Calculated properties

Calculations on an antiparallel bilayer of HfS2 on ZrS2 in AbC CbA stacking (stacking written from the bottom layer up, anion sites capitalized, lattice mismatch fully accommodated by strain) with optB86b-vdW (remark: not checked against measurements) yield an out-of-plane potential difference (top minus bottom, in vacuum) of 40.5 mV. Calculations on a bilayer of MoSSe (Se-Mo-S from the bottom) on MoSe2 midway between AbA BaB and AbA CbC stacking (sites lettered from the bottom, anions in capitals, strained to a common lattice) with HSE06-D3(BJ) on r2SCAN+rVV10 geometries (remark: not checked against measurements) yield an out-of-plane potential difference (top minus bottom, in vacuum) of -768.8 mV. Calculations on a parallel bilayer of GaSe-type AlS on H-MoTe2 in AbA AbbA stacking (stacking written from the bottom layer up, anion sites capitalized, lattice mismatch fully accommodated by strain) with rev-vdW-DF2 (remark: not checked against measurements) yield an out-of-plane potential difference (top minus bottom, in vacuum) of 27.0 mV. Calculations on a parallel bilayer of CdBr2 on InSe in AbbA AbC stacking (stacking written from the bottom layer up, anion sites capitalized, lattice mismatch fully accommodated by strain) with rev-vdW-DF2 (remark: not checked against measurements) yield an out-of-plane potential difference (top minus bottom, in vacuum) of 17.2 mV. Calculations on a bilayer of WSSe (S-W-Se from the bottom) in AbA AcA stacking (stacking sequence read from the bottom up, capital letters denote anions) with HSE06-D3(BJ) on r2SCAN+rVV10 geometries (remark: not checked against measurements) yield an out-of-plane potential difference (top minus bottom, in vacuum) of 1467.2 mV. With optB86b-vdW, we obtain for a bilayer of H-MoSTe (S-Mo-Te from the bottom) on WSe2 in AbA AcA stacking (stacking written from the bottom layer up, anion sites capitalized, lattice mismatch fully accommodated by strain) (remark: not checked against measurements) an out-of-plane potential difference (top minus bottom, in vacuum) of 1377.5 mV. With HSE06-D3(BJ) on r2SCAN+rVV10 geometries, we obtain for bilayer α-In2Se3 with oppositely polarized layers (tetrahedral sides inward) in AcBbA BcCaB registry (stacking sequence read from the bottom up, capital letters denote anions) (remark: not checked against measurements; a layer's own planes slip at some shifts, so it may keep its form only by symmetry) an out-of-plane potential difference (top minus bottom, in vacuum) of 1.3 mV. With HSE06-D3(BJ) on r2SCAN+rVV10 geometries, we obtain for an AbC BcA-stacked parallel PtSe2-on-HfSe2 heterobilayer (stacking written from the bottom layer up, anion sites capitalized, lattice mismatch fully accommodated by strain) (remark: not checked against measurements) an out-of-plane potential difference (top minus bottom, in vacuum) of -37.7 mV. Calculations on PtSe2 on GaSe (antiparallel heterobilayer, AbbA AcB stacking) (stacking written from the bottom layer up, anion sites capitalized, lattice mismatch fully accommodated by strain) with optB86b-vdW (remark: not checked against measurements) yield an out-of-plane potential difference (top minus bottom, in vacuum) of -96.5 mV. With optB86b-vdW, we obtain for a parallel bilayer of WS2 on MoS2 in AbA AbA stacking (stacking written from the bottom layer up, anion sites capitalized, lattice mismatch fully accommodated by strain) (remark: not checked against measurements) an out-of-plane potential difference (top minus bottom, in vacuum) of 15.3 mV. Calculations on a 3-layer stack of MoS2 in AbA BcB AbA stacking (sites lettered from the bottom, anions in capitals) with HSE06-D3(BJ) on r2SCAN+rVV10 geometries (remark: not checked against measurements) yield an out-of-plane potential difference (top minus bottom, in vacuum) of 0.0 mV and a perpendicular 2D polarization P⊥ (positive from bottom to top) of 0.000 pC/m. With optB86b-vdW, we obtain for a parallel bilayer of SnS2 on HfS2 midway between AbC AbC and AbC BcA stacking (sites lettered from the bottom, anions in capitals, strained to a common lattice) (remark: not checked against measurements) an out-of-plane potential difference (top minus bottom, in vacuum) of -25.1 mV. With rev-vdW-DF2, we obtain for a bilayer van der Waals heterostructure of SnSe2 on HfSe2 with parallel AbC AbC stacking (stacking written from the bottom layer up, anion sites capitalized, lattice mismatch fully accommodated by strain) (remark: not checked against measurements) an out-of-plane potential difference (top minus bottom, in vacuum) of -69.9 mV, an interlayer shear mode of rigid layers of 15.0 cm⁻¹ and a rigid-layer LBM frequency of 27.9 cm⁻¹. With HSE06-D3(BJ) on r2SCAN+rVV10 geometries, we obtain for a 4-layer stack of MoSi2N4 in AbBcBbA BcCaCcB AbBcBbA BcCaCcB stacking (stacking sequence read from the bottom up, capital letters denote anions) (remark: not checked against measurements) an out-of-plane potential difference (top minus bottom, in vacuum) of 126.1 mV and a perpendicular 2D polarization P⊥ (positive from bottom to top) of 1.117 pC/m. With rev-vdW-DF2, we obtain for an antiparallel bilayer of CdI2-type PbCl2 on InSe in AbbA CbA stacking (stacking written from the bottom layer up, anion sites capitalized, lattice mismatch fully accommodated by strain) (remark: not checked against measurements) an out-of-plane potential difference (top minus bottom, in vacuum) of 77.8 mV, an interlayer shear mode of rigid layers of 14.2 cm⁻¹ and a rigid-layer LBM frequency of 23.3 cm⁻¹. Calculations on an anti-aligned PtSe2 bilayer in the AbC AcB registry (at 8 GPa vertical pressure, sites listed from the bottom up, capitals for anions) with optB86b-vdW (remark: not checked against measurements) yield an out-of-plane potential difference (top minus bottom, in vacuum) of 139.7 mV, an interlayer shear mode of rigid layers of 31.3 cm⁻¹, a rigid-layer LBM frequency of 57.1 cm⁻¹ and an electrostatic potential offset Δφ of the upper layer relative to the lower (averaged over atomic positions) of 121.9 mV. Calculations on MoSe2 (4 ML, layer sequence AbA BcB CbC BaB) (stacking sequence read from the bottom up, capital letters denote anions) with HSE06-D3(BJ) on r2SCAN+rVV10 geometries (remark: not checked against measurements) yield an out-of-plane potential difference (top minus bottom, in vacuum) of -94.1 mV and a perpendicular 2D polarization P⊥ (positive from bottom to top) of -0.833 pC/m. With rev-vdW-DF2, we obtain for a parallel heterobilayer of PtS2 on GaS with AbbA BcA stacking (stacking written from the bottom layer up, anion sites capitalized, lattice mismatch fully accommodated by strain) (remark: not checked against measurements) an out-of-plane potential difference (top minus bottom, in vacuum) of -236.3 mV, an interlayer shear mode of rigid layers of 18.6 cm⁻¹ and a rigid-layer LBM frequency of 29.3 cm⁻¹. With rev-vdW-DF2, we obtain for an anti-aligned PtS2 bilayer in the AbC AcB registry (biaxially strained by +4%, stacking written from the bottom layer up, anion sites capitalized) (remark: not checked against measurements) an out-of-plane potential difference (top minus bottom, in vacuum) of 99.7 mV, an interlayer shear mode of rigid layers of 20.7 cm⁻¹, a rigid-layer LBM frequency of 33.4 cm⁻¹ and an electrostatic potential offset Δφ of the upper layer relative to the lower (averaged over atomic positions) of 91.1 mV. With optB86b-vdW, we obtain for single-layer GaSe capped with an antiparallel ZrSe2 monolayer in the AbbA CbA arrangement (stacking written from the bottom layer up, anion sites capitalized, lattice mismatch fully accommodated by strain) (remark: not checked against measurements) an out-of-plane potential difference (top minus bottom, in vacuum) of -98.6 mV, an interlayer shear mode of rigid layers of 16.7 cm⁻¹ and a rigid-layer LBM frequency of 29.1 cm⁻¹. Calculations on an AbC BcA-stacked parallel SnSe2-on-ZrSe2 heterobilayer (stacking written from the bottom layer up, anion sites capitalized, lattice mismatch fully accommodated by strain) with optB86b-vdW (remark: not checked against measurements) yield an out-of-plane potential difference (top minus bottom, in vacuum) of -92.3 mV, an interlayer shear mode of rigid layers of 11.5 cm⁻¹ and a rigid-layer LBM frequency of 28.9 cm⁻¹. With optB86b-vdW, we obtain for a parallel bilayer of MoSe2 on WSe2 in AbA BcB stacking (sites lettered from the bottom, anions in capitals, strained to a common lattice) (remark: not checked against measurements) an out-of-plane potential difference (top minus bottom, in vacuum) of -91.2 mV, an interlayer shear mode of rigid layers of 16.3 cm⁻¹ and a rigid-layer LBM frequency of 27.3 cm⁻¹. Calculations on a parallel bilayer of boron phosphide on WS2 in AbA Bc stacking (stacking written from the bottom layer up, anion sites capitalized, lattice mismatch fully accommodated by strain) with optB86b-vdW (remark: not checked against measurements) yield an out-of-plane potential difference (top minus bottom, in vacuum) of 175.8 mV, an interlayer shear mode of rigid layers of 29.3 cm⁻¹ and a rigid-layer LBM frequency of 57.4 cm⁻¹. With optB86b-vdW, we obtain for a bilayer of PtSSe (S-Pt-Se from the bottom) on H-MoTe2 in AbA CaB stacking (stacking written from the bottom layer up, anion sites capitalized, lattice mismatch fully accommodated by strain) (remark: not checked against measurements) an out-of-plane potential difference (top minus bottom, in vacuum) of 363.3 mV, an interlayer shear mode of rigid layers of 16.3 cm⁻¹ and a rigid-layer LBM frequency of 26.7 cm⁻¹. With rev-vdW-DF2, we obtain for an antiparallel bilayer of SnS2 on GaSe midway between AbbA BaC and AbbA CbA stacking (stacking written from the bottom layer up, anion sites capitalized, lattice mismatch fully accommodated by strain) (remark: not checked against measurements) an out-of-plane potential difference (top minus bottom, in vacuum) of -123.8 mV. Calculations on an antiparallel bilayer of HfSe2 in AbC AcB stacking (under a vertical pressure of 1 GPa, sites lettered from the bottom, anions in capitals) with HSE06-D3(BJ) on r2SCAN+rVV10 geometries (remark: not checked against measurements) yield an out-of-plane potential difference (top minus bottom, in vacuum) of 61.3 mV. With optB86b-vdW, we obtain for a parallel bilayer of WSi2N4 on MoSi2N4 in AbBcBbA AbBcBbA stacking (stacking written from the bottom layer up, anion sites capitalized, lattice mismatch fully accommodated by strain) (remark: not checked against measurements) an out-of-plane potential difference (top minus bottom, in vacuum) of 1.3 mV. With optB86b-vdW, we obtain for α-In2Se3-structured bilayer In2S3 with cation coordination 6-4-4-6 and site sequence AcBbA BcCaB from bottom to top (stacking sequence read from the bottom up, capital letters denote anions) (remark: not checked against measurements; a layer's own planes slip at some shifts, so it may keep its form only by symmetry) an out-of-plane potential difference (top minus bottom, in vacuum) of 10.9 mV, an interlayer shear mode of rigid layers of 14.6 cm⁻¹, a rigid-layer LBM frequency of 25.1 cm⁻¹ and an electrostatic potential offset Δφ of the upper layer relative to the lower (averaged over atomic positions) of 10.3 mV. With HSE06-D3(BJ) on r2SCAN+rVV10 geometries, we obtain for the WSSe/MoSe2 heterobilayer with AbA BcB stacking (top layer S-W-Se from the bottom up) (stacking written from the bottom layer up, anion sites capitalized, lattice mismatch fully accommodated by strain) (remark: not checked against measurements) an out-of-plane potential difference (top minus bottom, in vacuum) of 657.7 mV. With rev-vdW-DF2, we obtain for a parallel bilayer of PtSe2 on ZrS2 midway between AbC AbC and AbC BcA stacking (stacking written from the bottom layer up, anion sites capitalized, lattice mismatch fully accommodated by strain) (remark: not checked against measurements) an out-of-plane potential difference (top minus bottom, in vacuum) of 91.2 mV. Calculations on a bilayer of GaSe-type In2SSe (Se-In-In-S from the bottom) on InSe midway between AbbA BaaB and AbbA CbbC stacking (stacking written from the bottom layer up, anion sites capitalized, lattice mismatch fully accommodated by strain) with HSE06-D3(BJ) on r2SCAN+rVV10 geometries (remark: not checked against measurements) yield an out-of-plane potential difference (top minus bottom, in vacuum) of -182.2 mV. Calculations on a 4-layer stack of WS2 in AbA BaB AbA BaB stacking (sites lettered from the bottom, anions in capitals) with HSE06-D3(BJ) on r2SCAN+rVV10 geometries (remark: not checked against measurements) yield an out-of-plane potential difference (top minus bottom, in vacuum) of 0.0 mV and a perpendicular 2D polarization P⊥ (positive from bottom to top) of 0.000 pC/m.